First-principles data

According to ωB97M-V//r2SCAN+rVV10, InMe3 adsorbed on β-Si3N4(0001) with 6.0 NH2 and 6.0 NH per nm² (adsorbed as the whole molecule, 0.67 per square nanometre) (remark: not checked against measurements) has an adsorption energy E_ads (negative = exothermic) of -1.08 eV. According to transition-state theory on r2SCAN+rVV10, the reaction O-H* + Ru(cymene)(chd) → O-Ru(chd)(cymene·H)* (Ru(cymene)(chd) = (1,3-cyclohexadiene)(p-cymene)ruthenium) at a full inhibitor layer of (dimethylamino)trimethylsilane (bound by SiMe3(NMe2) + H* → SiC3H9* + C2H7N; 0.7 per nm²) on methylated amorphous SiO2 (a model of SiOCH), with 2.8 Si-CH3 and 1.4 OH per nm² (1.45 nm² cell, gas at 10 Pa) (remark: not checked against measurements; an unconfirmed saddle; one patch of a glass that a learned potential made; the product can fall back, so it assumes a further step that takes 1 s; the slab may have a lower form; with estimated vibrations) has a log10 of the site-normalized net reaction rate in s⁻¹ at 150 °C, with competing channels neglected of -24.0, a log10 of the site-normalized net reaction rate in s⁻¹ at 250 °C, with competing channels neglected of -22.6 and a log10 of the site-normalized net reaction rate in s⁻¹ at 350 °C, with competing channels neglected of -21.6. At the r²SCAN level, vacancy-mediated migration of Co in ruthenium aluminide (RuAl) (space group Pm-3m) (substitutional on the Al site, paired with V_Al) shows a net atomic charge of Co from Bader analysis, lowest-energy state of 0.29 e, a magnetic moment of Co in the lowest-energy state of 2.12 μ_B, a relaxation volume in the lowest-energy state of -2.3 Å3, a shortest Co–Ru interatomic distance in the most stable configuration of 2.53 Å and a shortest Co–Al interatomic distance in the most stable configuration of 2.93 Å. At the RPBE//rev-vdW-DF2 level, the decomposition of surface-bound CH2C(OH)CHCO to surface-bound CH2C(O)CHCO and hydrogen adatom on Ru(0001) (remark: not checked against measurements) shows a ΔEr (each adsorbed species calculated separately) of -0.53 eV.